Computed values

Cu2MoBr6 (R-3), on the lattice of Cu2MoCl6 | LDA | net spin moment: 0.22 μB/atom